Simulation summary

crystal & space group & case & method & remark & result \\
\hline
PbSiCl6 & No. 149 & +1.5% shear strain between [11-20] and [0001] & PBEsol+D3 & - & E_strain 0.024 meV per atom; shear component of the stress tensor 0.019 GPa \\
super-Cmcm InSb & - & +0.8% uniaxial strain along [001] & MACE-MPA-0 (machine-learned potential) & doubtful: it relaxed to a cell whose proportions differ from the given one's by over 8% & E_strain 0.139 meV per atom; tension-positive uniaxial stress 0.185 GPa \\
CsCu2Br3 & No. 63 & -1.2% biaxial strain in the (001) plane & GGA-PBE & - & E_strain 0.378 meV per atom; average in-plane stress (tensile positive) -0.152 GPa \\
Ba2ZrSnO6 & P4/mmm & +1.2% biaxial strain in the (001) plane & GGA-PBE & - & E_strain 3.823 meV per atom; average in-plane stress (tensile positive) 3.377 GPa \\
W3Mo2C5 & Cm & -0.75% biaxial strain in the (100) plane & SevenNet-0 (machine-learned potential) & - & E_strain 2.087 meV per atom; average in-plane stress (tensile positive) -4.254 GPa \\
wurtzite GaN & P63mc & +2.4% biaxial strain in the (11-20) plane & PET-MAD-S 1.6+D3(BJ) (machine-learned potential) & - & E_strain 15.80 meV per atom; average in-plane stress (tensile positive) 9.141 GPa \\
Ga3Al3As5Sb & No. 8 & +2% biaxial strain in the (001) plane, other dimensions held & MACE-MPA-0+D3(BJ) (machine-learned potential) & - & E_strain 10.01 meV per atom; average in-plane stress (tensile positive) 3.208 GPa \\
Zn3SSeTe & No. 156 & +3% biaxial strain in the (11-20) plane, other dimensions held & SevenNet-l3i5 (machine-learned potential) & - & E_strain 15.91 meV per atom; average in-plane stress (tensile positive) 3.278 GPa \\
SnGeO4 & Cmmm & +1.5% biaxial strain in the (001) plane, other dimensions held & MACE-MPA-0 (machine-learned potential) & - & E_strain 5.904 meV per atom; average in-plane stress (tensile positive) 5.411 GPa \\
Ge5SiN8 & R-3m & +3% biaxial strain in the (0001) plane, other dimensions held & r2SCAN+rVV10 & doubtful: it includes the strain energy of another functional's geometry & E_strain 31.43 meV per atom \\
Zn3InAlO6 & No. 160 & +0.75% uniaxial strain along [11-20] & SevenNet-0 (machine-learned potential) & - & E_strain 0.266 meV per atom; tension-positive uniaxial stress 0.951 GPa \\
Ba2ZrTiO6 & No. 123 & -1% biaxial strain in the (110) plane & rigid-ion Morse (force field) & - & E_strain 2.972 meV per atom; average in-plane stress (tensile positive) -3.490 GPa \\